First-principles data

Crystal & Symmetry & System & Functional & Result \\
\hline
orthorhombic Br5Cs3Mn & Cmcm & - & r2SCAN meta-GGA & formation energy -1.8 eV atom⁻¹ \\
cubic AgCr4FeS8 & F-43m & transition: Curie & r2SCAN fit to orders, Monte Carlo & Curie temperature from exchange parameters fitted to energies of magnetic configurations 363 K \\
GaAsTe & P21 & - & rev-vdW-DF2 & cell volume per atom 28 Å³ per atom \\
tetragonal Cl8ThZr & I-4m2 & - & r2SCAN+rVV10 & ρ_calc 4.06 g/cm³; energy relative to the most stable decomposition products 59 meV/atom; cohesive energy per atom 4.61 eV atom⁻¹ \\
rhombohedral B2CrLiNiO6 & R3 & - & r2SCAN+U & cell volume per atom 9 Å³ per atom \\
triclinic Co3I14Li6 & P-1 & - & r2SCAN+rVV10 & ρ_calc 4.91 g/cm³; energy relative to the most stable decomposition products 41 meV/atom; cohesive energy per atom 2.72 eV atom⁻¹ \\
hexagonal Cr2KO6Sb & P6_3/mcm & - & r2SCAN meta-GGA & largest site-resolved magnetic moment 2.43 μB; saturation magnetisation μ_0M_s 0.00 T; E(lowest non-FM order) − E(FM) -7.5 meV per magnetic atom \\
tetragonal As2Rh3 & P-4m2 & - & DFT (PBE) & magnetic moment 0.0 μB/atom \\
FrSrSb & Pnma & - & r2SCAN+rVV10 & formation energy -1.0 eV atom⁻¹ \\
tetragonal BLi2S4Y & I-42m & - & HSE06 hybrid DFT & calculated VBM–CBM gap 2.4 eV \\
MnFeCrS4 & Imma & - & r2SCAN meta-GGA & ρ_calc 3.86 g/cm³; energy relative to the most stable decomposition products -12 meV/atom; cohesive energy per atom 4.23 eV atom⁻¹ \\
triclinic NaO3Os & P-1 & - & r2SCAN meta-GGA & magnetic moment 0.0 μB/atom \\